With N12, we obtain for Cd$_3$ZnHgSe$_3$Te$_2$ (space group Cm) a Cd$_3$Zn$_2$Se$_3$Te$_2$–Cd$_3$Hg$_2$Se$_3$Te$_2$ mixing energy (Cm endmembers as reference) of -0.010 meV/atom.